{"compound": "TaPtSe3Te", "space_group": "Cm", "method": "r2SCAN+D3(BJ)", "a-axis length [Å]": 14.00, "lattice parameter b [Å]": 3.641, "lattice constant c [Å]": 6.157, "density [g/cm^3]": 8.705, "⟨dNN⟩ [Å]": 2.543, "β (conventional cell) [deg]": 115.8}